Computed values

[RPBE//rev-vdW-DF2] adsorbed Rh(C2H4)2(acac) on rhodium (211) carrying 7.3 CO/nm², 1.78 nm² cell, acac: acetylacetonate (remark: the same calculation in rev-vdW-DF2 missed its lab check on clean surfaces; it binds differently on the clean surface): change in adsorption energy from the clean surface (positive if weaker) = 1.18 eV
[r²SCAN+rVV10//rev-vdW-DF2] N2 adsorbed on Ru(0001) precovered with 1.9 chd per nm², 1.59 nm² cell, chd: 1,3-cyclohexadiene (remark: the same calculation in rev-vdW-DF2 missed its lab check on clean surfaces; the clean surface's cell may differ in width): change in adsorption energy from the clean surface (positive if weaker) = 0.09 eV